First-principles data

Within DFT (LDA), Ti4CoAg3 (P4/mmm, no. 123) (remark: doubtful: it includes the strain energy of another functional's geometry) is found to have a formation enthalpy of -0.04 eV per atom.

Zr3Ir2Cu (P4/mmm) was studied in DFT (PBEsol), where its calculated electronic band gap equals 0.00 eV.

Within DFT (PBEsol), BaCaZr2O6 (Amm2, no. 38) is found to have an average electron effective mass of 0.74 mₑ.

Within DFT (LDA), C10H10I2N2Pd (C2/m, no. 12) (remark: doubtful: it includes the strain energy of another functional's geometry) is found to have a formation enthalpy of -0.12 eV per atom.